DFT results

V3C2 [R-3c], (01-12) surface, ending in V over C
functional: r2SCAN
surface energy γ: 2.53 J m⁻²

Y-Al compound YAl [#63], (001) slab, outermost layer YAl, subsurface YAl
functional: r2SCAN
surface energy γ: 1.34 J m⁻²

η-N3Ta2(100) surface, outermost layer N, subsurface Ta and N
functional: r2SCAN
surface energy γ: 1.77 J m⁻²

ThAs (thorium arsenide) [#225], (110) slab, outermost layer half a plane of ThAs, subsurface ThAs
functional: r2SCAN+rVV10
surface energy γ: 1.53 J m⁻²

rocksalt BiSc(110) surface [#225], outermost layer half a plane of BiSc, subsurface BiSc
functional: r2SCAN+rVV10
surface energy γ: 0.98 J m⁻²

AlCl3 [C2/m], (010) surface, ending in 2 Cl over Al
functional: r2SCAN+rVV10
surface energy γ: 0.29 J m⁻²

ScMoF6 (scandium molybdenum fluoride) [#225], (110) slab, outermost layer half a plane of F, subsurface ScMoF2
functional: r2SCAN+U
surface energy γ: 0.92 J m⁻²

AsErOZn(101) surface [#129], outermost layer Er, subsurface ZnO
functional: r2SCAN
surface energy γ: 0.96 J m⁻²